{"formula": "ZrGeO4(100)", "sg": "I-4m2", "case": "3.8 Å film", "xc": "DFT (PBE)", "remark": "doubtful: it includes the strain energy of another functional's geometry", "surface formation energy [J/m2]": 0.66}
{"formula": "thortveitite-type In2Ge2O7(110)", "sg": "C2/m", "case": "10.6 Å film", "xc": "PBEsol+D3", "surface formation energy [J/m2]": 1.14}